| formula | space group | system | theory | result |
|---|---|---|---|---|
| silver phosphide AgP₁₅ | P1̄, No. 2 | Ga_{P} | the study of a defect (r2SCAN+rVV10, against HSE06's band edges) | defect's formation energy in mid-gap, under the growth that favours it 1.40 eV |
| cubic InP | F4̄3m, No. 216 | Co_{In} | the study of a defect (r2SCAN+rVV10, against HSE06's band edges) | defect's formation energy in mid-gap, under the growth that favours it 1.72 eV |
| cadmium zinc selenide CdZn₂Se₃ | Cc, No. 9 | In_{Zn} | the study of a defect (r2SCAN+rVV10, against HSE06's band edges) | defect's formation energy in mid-gap, under the growth that favours it -0.13 eV; defect's formation energy in mid-gap on its cheapest site, under the growth that favours it -0.13 eV |
| Mg₄TeSe₂S | P4̄m2, No. 115 | Cu_{Mg} | the study of a defect (r2SCAN+rVV10, against HSE06's band edges, with one trapped carrier's self-interaction removed) | defect's formation energy in mid-gap, under the growth that favours it 0.55 eV |